Simulation summary

compound, space group, method, elastic constant (C44) [GPa], elastic constant (C55) [GPa], elastic constant (C66) [GPa]
La2PdPtGe4, "Amm2, orthorhombic", r2SCAN meta-GGA, 53.1, 51.9, 39.1